According to r2SCAN, Zr3PtGa5 (space group P-62m, No. 189) has an energy of formation of -0.73 eV/atom. According to EAM (force field), MgAu8 (space group I4/mmm, No. 139) has a bulk modulus of 141 GPa. At the GAM level, Cs2CuAsCl6 (space group Fm-3m) shows a volume of 28.5 Å³/atom. At the LDA level, MnIn (space group P4/mmm, No. 123) shows a volume of 16.1 Å³/atom. At the PBEsol+DMFT level, NbCrPt6 (space group P4/mmm, No. 123) shows a largest lasting moment of a d shell in the paramagnet of 3.954 μB and a largest instantaneous moment of a d shell of 4.102 μB. At the GLLB-SC level, C8H18N2O4 (space group C2/m, No. 12) (remark: doubtful) shows a mean electron mass of 3.00 m_e. At the PBEsol level, BaMn2Si2 (space group I4/mmm, No. 139) shows a net moment of 0.00 μB/atom. At the r2SCAN+D3(BJ) level, C7H5Br2NO2 (space group P-1, No. 2) shows a longest distance from Br to its first shell of neighbours of 1.898 Å. According to r2SCAN, Ga5B3N7As (space group P3m1, No. 156) has a density of states within about 0.4 eV of the Fermi level of 0.075 states/eV per atom. According to BLYP, BaFeRhO6 (space group P312, No. 149) (at 3 GPa) (remark: doubtful) has a volume of 14.4 Å³/atom. According to PBE0, TiZr2S5Se (space group Cm, No. 8) (-1.5% biaxial strain in the (001) plane) has a calculated band gap of 1.73 eV. At the PBEsol level, CrGeAl2 (space group I4/mmm, No. 139) (+3.6% shear strain between [100] and [001]) shows a mean distance to the nearest neighbour of 2.645 Å, a shortest distance from Al to its first shell of neighbours of 2.639 Å and a longest distance from Al to its first shell of neighbours of 2.820 Å.